Calculated properties

When CrNiPt2 (P4/mmm) is calculated with r²SCAN, the bulk elastic modulus is 219 GPa.

We ran r²SCAN+rVV10 on C5H15NO6P2 (P-1) and found that its bulk elastic modulus is 13 GPa.

When Hf4AlC2Te (P-6m2) is calculated with r²SCAN, the bulk elastic modulus is 145 GPa.

When LaAg2 (Imma) is calculated with r²SCAN, the bulk elastic modulus is 62 GPa.

When Rb4HgAs2 (R-3m) is calculated with r²SCAN+rVV10, the bulk elastic modulus is 16 GPa.

We ran r²SCAN on Y4ScSe5 (I4/m) and found that its bulk elastic modulus is 84 GPa.

When Cu6Zn2Ga (C2/m) is calculated with r²SCAN, the bulk elastic modulus is 141 GPa.

When CaGa2Te4 (Cccm) is calculated with r²SCAN+rVV10, the bulk elastic modulus is 31 GPa.

We ran r²SCAN on ScZrTaO6 (P42nm) and found that its bulk elastic modulus is 214 GPa.

When SrInSn (P63/mmc) is calculated with r²SCAN, the bulk elastic modulus is 38 GPa.

When La6SbS5 (C2/m) is calculated with r²SCAN+rVV10, the bulk elastic modulus is 80 GPa.

We ran r²SCAN+rVV10 on Y8Bi3Te4Se (R-3m) and found that its bulk elastic modulus is 66 GPa.

When Ba2Bi2O7 (Imma) is calculated with r²SCAN, the bulk elastic modulus is 112 GPa.

We ran r²SCAN on CaTaPd6 (P4/mmm) and found that its bulk elastic modulus is 149 GPa.

When RbBe2F5 (C2) is calculated with r²SCAN, the bulk elastic modulus is 20 GPa.

When Mg3Zn4 (P63/m) is calculated with r²SCAN, the bulk elastic modulus is 58 GPa.

When Sr2MgPt2Sn3 (Cm) is calculated with r²SCAN, the bulk elastic modulus is 59 GPa.

When DyMgIn (P-62m) is calculated with r²SCAN, the bulk elastic modulus is 59 GPa.

We ran r²SCAN+rVV10 on Cs2LiBiBr6 (Fm-3m) and found that its bulk elastic modulus is 22 GPa.

When Ba2GaNbO6 (Fm-3m) is calculated with r²SCAN, the bulk elastic modulus is 169 GPa.

When YbZn2As2 (P-3m1) is calculated with r²SCAN, the bulk elastic modulus is 68 GPa.

We ran r²SCAN+U on CaCu3Fe2Sb2O12 (Pn-3) and found that its bulk elastic modulus is 203 GPa.

When BaZn2Hf2O7 (I4/mmm) is calculated with r²SCAN, the bulk elastic modulus is 167 GPa.

We ran r²SCAN on BaPd6In4 (P-6m2) and found that its bulk elastic modulus is 101 GPa.

When La10Si17 (Imm2) is calculated with r²SCAN, the bulk elastic modulus is 78 GPa.

We ran r²SCAN on Zn(OH)2 (P212121) and found that its bulk elastic modulus is 44 GPa.

We ran r²SCAN+U on nickelaustinite CaNi(AsO4)(OH) and found that its bulk elastic modulus is 102 GPa.

When YReB4 (Pbam) is calculated with r²SCAN, the bulk elastic modulus is 238 GPa.

We ran r²SCAN on LaMgRh2Si2 (P-3m1) and found that its bulk elastic modulus is 115 GPa.

We ran r²SCAN+rVV10 on Ti2TaSe6 (C2/m) and found that its bulk elastic modulus is 38 GPa.

When LaZn3Si2 (C2/m) is calculated with r²SCAN, the bulk elastic modulus is 78 GPa.

We ran r²SCAN on MoRh2Pt (Ama2) and found that its bulk elastic modulus is 293 GPa.